trigonal ordered In0.5Al0.5N in P3m1, +0.5% uniaxial strain parallel to [0001] by DFT-PBEsol => direction-averaged hole mass mh (harmonic mean) 0.391 m_0, energy relative to the unstrained structure 0.282 meV atom⁻¹, longitudinal stress in uniaxial tension (+) or compression (−) 1.433 GPa
NbAu2Ag in P4/mmm by mBEEF => average DOS within approximately ±0.2 eV of the Fermi level 0.599 states/eV per atom, Fermi velocity averaged over the Fermi surface 5.579 10⁵ m/s
rhombohedral BaCl6Ir in R-3m by SevenNet-0 (machine-learned potential) (remark: without LO-TO splitting) => highest Γ-point phonon frequency 323 cm^-1
orthorhombic Ga5N4P in Imm2 by GW (G₀W₀@r²SCAN) => calculated Eg 1.07 eV